Simulation summary

Within PBE0-D3(BJ), the gas-phase reaction As(SiH3)Cl2 → AsCl2 + SiH3 is found to have an As-L bond length in the reactant (L = leaving ligand, bound through Si) of 2.395 Å, a Wiberg-Mayer bond order to the leaving group (total) of 0.95, a relaxed force constant of the bond that breaks of 153 N/m, an atoms-in-molecules (AIM) charge on the leaving ligand in the reactant of 0.48 e and a D_e to unrelaxed fragments of 241 kJ mol⁻¹.